Within DFT-r2SCAN, hcp Ta (P63/mmc) is found to have a N(E) within ~0.2 eV of EF of 1.252 states/eV per atom. Al2La4O (I4/mmm) (+2.4% shear, axes [110] and [001]) was studied in DFT-PBEsol, where its N(E) within ~0.2 eV of EF equals 0.963 states/eV per atom, its strain-induced change in total energy equals 0.175 meV/atom and its shear stress equals 0.072 GPa.